PBE run on Pd14Ni6Sb7 (R-3) finished: energy of formation = -0.28 eV per atom
SCAN run on monoclinic PbSi6CGe6 (Cm, No. 8) (remark: doubtful: it includes the strain energy of another functional's geometry) finished: energy of formation = 0.21 eV per atom